formula & space group & case & method & remark & result \\
\hline
FeCoNi$_2$ & P4/mmm & +1% (001) biaxial strain & MEAM (force field) & - & strain energy per atom 2.036 meV/atom; average in-plane stress (σ$_{xx}$ + σ$_{yy}$)/2 (tensile > 0) 2.854 GPa \\
LaTiPt$_2$Zn & I$\bar{4}$m2 & +0.75% (100) biaxial strain & DFT (r2SCAN) & without LO-TO splitting & maximum zone-center phonon frequency (no LO-TO splitting) 224 cm^-1 \\